We ran r²SCAN on YPd2O4 (space group I41/a, tetragonal) and found that its interband contribution to ε2 at 0.5 eV is 4.6, its interband contribution to ε2 at 0.75 eV is 2.9, its interband contribution to ε2 at 1 eV is 3.0, its interband contribution to ε2 at 1.25 eV is 3.1, its interband contribution to ε2 at 1.5 eV is 3.0 and its interband contribution to ε2 at 2 eV is 1.2.